Calculated properties

[r2SCAN molecular dynamics] bare anatase TiO2(101), recoil ejection of O from the surface, θ = 25° from the outward normal, φ random over open azimuths, highest atom O with 2 O-Ti surface bonds, 1.16 nm² cell, T = 0 K (remark: not checked against measurements): outward kinetic energy left to the O once it has escaped (estimated after a recoil of 9.531 eV) = 0.22 eV, outward kinetic energy left to the O once it has escaped (estimated after a recoil of 10.12 eV) = 0.67 eV, outward kinetic energy left to the O once it has escaped (estimated after a recoil of 13.48 eV) = 3.43 eV